Computed values

LDA on PBEsol geometries run on Ta (Im3̄m, no. 229), argon atoms randomly occupying tantalum lattice sites, defect-to-lattice-site ratio 6.0:100 (remark: many defects may have changed form on relaxing) finished: electronic density of states at the Fermi energy, N(EF) = 1.1 states/(eV atom)
LDA on PBEsol geometries run on AlNi₃ (Pm3̄m, no. 221), randomly located nickel vacancy defects (V_Ni), defect concentration 8% on the Ni sublattice, 5.8 per 100 sites overall, FM starting configuration (remark: any ferromagnetism of this host is weak, and may not be real) finished: electronic density of states at the Fermi energy, N(EF) = 1.2 states/(eV atom)
DFT (PBEsol) run on ScAl₃ (Pm3̄m, no. 221), tantalum atoms randomly occupying scandium lattice sites, 23% of Sc sites, equivalent to 5.8 per 100 total lattice sites finished: electronic density of states at the Fermi energy, N(EF) = 0.35 states/(eV atom)
RPBE on rescaled r²SCAN geometries run on MoP (P6̄m2, no. 187), unsupported Ø 2.05 nm nanowire with [0001] axial orientation, made, 73 atoms per unit cell, composition Mo₃₇P₃₆ (remark: functionals differ widely on its moments; its moments gain little, and may vanish with more k-points) finished: electronic density of states at the Fermi energy, N(EF) = 0.629 states/(eV atom)
r²SCAN on PBEsol geometries run on CoSi (P2₁3, no. 198), site-exchange disorder, Bragg–Williams order parameter 0.75, with 1 for perfect order and 0 for complete disorder, initialized ferromagnetically (remark: this functional tends to overestimate metals' moments) finished: electronic density of states at the Fermi energy, N(EF) = 0.40 states/(eV atom), E − E_perfect per atom = 0.245 eV/atom
r²SCAN on PBEsol geometries run on amorphous phase of Ru₃₆Al₅₄O₁₀, formed by rapid cooling of the melt (remark: its elements have begun to separate, so it may depend on the cell's size; a learned potential made the glass) finished: D(EF) = 0.41 states/(eV atom)
DFT (r2SCAN) run on ZrSi2 (Cmcm), free-standing 0.93 nm diameter [001] nanowire, 15 atoms per repeat, as Zr5Si10 (remark: partly reconstructed from the ideal cut; magnetic here, unlike the bulk, perhaps spuriously) finished: electronic density of states at the Fermi energy, N(EF) = 0.158 states/(eV atom)
r²SCAN on PBEsol geometries run on Ta₂N (P3̄m1, no. 164), copper atoms randomly occupying tantalum lattice sites, 18% of Ta sites, equivalent to 12.1 per 100 total lattice sites finished: electronic density of states at the Fermi energy, N(EF) = 0.35 states/(eV atom)